{"compound": "Sr2HfZn", "space_group": "Pmma", "method": "DFT (r2SCAN)", "theoretical density [g/cm3]": 4.70, "formation energy ΔE_cp relative to the most competing phases [meV/atom]": 1, "cohesive energy per atom [eV atom⁻¹]": 2.98, "density of states at the Fermi level [per eV per atom]": 1.01}
{"compound": "tetragonal Na₃SbS₄", "space_group": "P4̄2₁c, No. 114", "method": "r2SCANh", "calculated E_g (direct) [eV]": 3.15, "theoretical density [g/cm3]": 2.84, "formation energy ΔE_cp relative to the most competing phases [meV/atom]": -20}
{"compound": "monoclinic Tc₅Au₉Tl₂₆", "space_group": "P2₁/m, No. 11", "system": "no spin", "method": "DFT (r2SCAN)", "ΔE_f [eV atom⁻¹]": 0.02}
{"compound": "tetragonal Ti₂Po", "space_group": "P4/nmm, No. 129", "method": "DFT (r2SCAN)", "atomic volume [A^3/atom]": 21.6}
{"compound": "orthorhombic Ba₄Mn₂TaSbO₁₁F", "space_group": "Cmc2₁, No. 36", "method": "DFT (r2SCAN)", "atomic volume [A^3/atom]": 14.3}
{"compound": "orthorhombic Mn₂WO₇", "space_group": "Immm, No. 71", "method": "r2SCAN+U+rVV10", "largest atomic magnetic moment [μB]": 2.41, "spontaneous magnetization [T]": 0.00, "FM stabilisation energy against the most favourable competing order [meV per magnetic atom]": -1}
{"compound": "orthorhombic MgNiFeSnSe₄", "space_group": "Pmmm, No. 47", "method": "r2SCAN+rVV10", "largest atomic magnetic moment [μB]": 3.18, "spontaneous magnetization [T]": 0.04, "absolute value of the spin polarization at E_F [%]": 53, "FM stabilisation energy against the most favourable competing order [meV per magnetic atom]": -199}
{"compound": "rhombohedral WMoO₃", "space_group": "R3̄, No. 148", "method": "r2SCAN+U", "incompressibility [GPa]": 184}
{"compound": "MgZnBeO3", "space_group": "Cc", "method": "DFT (r2SCAN)", "ΔE_f [eV atom⁻¹]": -2.47}
{"compound": "hexagonal CoFeF₆", "space_group": "P6/m, No. 175", "method": "r2SCAN+U", "remark": "the magnetic order is undecided", "largest atomic magnetic moment [μB]": 4.08, "spontaneous magnetization [T]": 0.03, "FM stabilisation energy against the most favourable competing order [meV per magnetic atom]": -136}
{"compound": "monoclinic CoFeVO₅", "space_group": "C2/c, No. 15", "method": "r2SCAN+U", "incompressibility [GPa]": 134}
{"compound": "trigonal CsBiO", "space_group": "P3̄m1, No. 164", "method": "optB86b-vdW", "theoretical density [g/cm3]": 6.02, "formation energy ΔE_cp relative to the most competing phases [meV/atom]": 189, "density of states at the Fermi level [per eV per atom]": 0.04}
{"compound": "KAuO2", "space_group": "Cmcm", "method": "hybrid DFT (HSE06)", "calculated bandgap energy [eV]": 3.23}
{"compound": "Ac2SiO5", "space_group": "P21/c", "method": "DFT (r2SCAN)", "atomic volume [A^3/atom]": 16.0}
{"compound": "ZrSn2O6", "space_group": "P-31m", "method": "hybrid DFT (HSE06)", "calculated E_g (direct) [eV]": 5.02}
{"compound": "orthorhombic LaFe₂GeC", "space_group": "Cmcm, No. 63", "method": "DFT (r2SCAN)", "magnetization M [μB/atom]": 0.00}
{"compound": "orthorhombic Cu₄HfO₄", "space_group": "Pcca, No. 54", "method": "DFT (r2SCAN)", "ΔE_f [eV atom⁻¹]": -1.53}
{"compound": "Ta4Ge", "space_group": "P21/m", "method": "DFT (r2SCAN)", "magnetization M [μB/atom]": 0.00}
{"compound": "monoclinic Zr₄AlSb₅", "space_group": "P2₁, No. 4", "method": "r2SCAN+rVV10", "theoretical density [g/cm3]": 7.19, "cohesive energy per atom [eV atom⁻¹]": 4.81, "density of states at the Fermi level [per eV per atom]": 0.497}
{"compound": "tetragonal Li₂InGaSe₄", "space_group": "I4̄, No. 82", "method": "hybrid DFT (HSE06)", "calculated bandgap energy [eV]": 2.88}
{"compound": "Zr3TaN4", "space_group": "Pm-3m", "method": "DFT (r2SCAN)", "theoretical density [g/cm3]": 9.09, "formation energy ΔE_cp relative to the most competing phases [meV/atom]": 121, "cohesive energy per atom [eV atom⁻¹]": 7.21, "density of states at the Fermi level [per eV per atom]": 0.36}
{"compound": "trigonal Hf₂NbFe", "space_group": "P3̄m1, No. 164", "method": "DFT (r2SCAN)", "theoretical density [g/cm3]": 11.53, "formation energy ΔE_cp relative to the most competing phases [meV/atom]": 59, "cohesive energy per atom [eV atom⁻¹]": 5.99, "density of states at the Fermi level [per eV per atom]": 0.82}
{"compound": "monoclinic MnFe₄W₃O₁₆", "space_group": "C2, No. 5", "method": "r2SCAN+U", "atomic volume [A^3/atom]": 10.9}
{"compound": "triclinic Ag₃ScO₃", "space_group": "P1̄, No. 2", "method": "DFT (r2SCAN)", "atomic volume [A^3/atom]": 14.6}